PBEsol ΔSCF on r²SCAN+rVV10 geometries gives a surface Cu atom (bonded to 9 Cu, and to Cl of the adsorbate; level with the adsorbate-free surface's top heavy atom; one of 4 alike) beside intact adsorbed WCl5 on bare Cu(111) slab (adsorbate coverage of 1.14 per nm²) (remark: its lab check passed, but had no case like this; may be in another magnetic state) a Cu 2p3/2 binding energy (referenced to the Fermi level, calibrated to one measured line) of 932.35 eV and a Cu 2p3/2 chemical shift referenced to the substrate's own Cu 2p3/2 line of -0.46 eV.
PBEsol ΔSCF on r²SCAN+rVV10 geometries gives a surface Cu atom (bonded to 2 H and O, and to C of the adsorbate; 0.6 Å below the adsorbate-free surface's top heavy atom) beside reacted ZnEt2 (split into C2H5Zn (on Cu and O) and C2H5O (with O from the slab, with no bond to the surface)) on bare, unpassivated (111) Cu₂O (adsorbate coverage of 0.81 per nm²) (remark: its lab check passed, but had no case like this; another termination may be more stable; the surface is metastable, as it has a lower form; includes a rearrangement of the slab; its calibration, in a metal, may not carry over; other products may be lower; less sure for a transition metal in a compound) an E_B(Cu 2p3/2) (adsorbate-free surface E_vac = 0, calibrated to one experimental line) of 937.92 eV.